DFT results

crystal  space group  case  functional  Hf-site substitutional solution enthalpy of Sr [eV]  Hf-site substitutional solution enthalpy of Sr at solute saturation [eV]  ΔV per Sr-for-Hf substitution [Å³]
aluminum hafnium nitride (AlHf4N3)  P63/mmc  isolated Sr impurity  DFT-r2SCAN  1.78  1.78  8.4
Hf2Nb2Rh  I4/mmm  dilute Sr solute  DFT-PBEsol  2.76  2.76  9.6